Calculated properties

Task: estimate the transition-state theory on r2SCAN+rVV10 with RPBE's prefactor result for one adsorbed Sb atom on an Ni(100) substrate (remark: this method missed its lab check on barriers; the prefactor is assumed, and may be tenfold off).
Answer: exchange rate per path with a surface atom at 25 °C 1.8e-11 s⁻¹, exchange rate per path with a surface atom at 100 °C 7.9e-07 s⁻¹, exchange rate per path with a surface atom at 250 °C 0.16 s⁻¹ and exchange rate per path with a surface atom at 400 °C 140 s⁻¹

Task: estimate the transition-state theory on PBEsol result for a single Mo adatom on one layer of pseudomorphic Ir on Cu(111) (remark: not checked against measurements; the added element's arrangement is assumed; the prefactor is assumed, and may be tenfold off).
Answer: exchange rate per path with a surface atom at 25 °C 4.6e-07 s⁻¹, exchange rate per path with a surface atom at 100 °C 0.0040 s⁻¹, exchange rate per path with a surface atom at 250 °C 140 s⁻¹ and exchange rate per path with a surface atom at 400 °C 47000 s⁻¹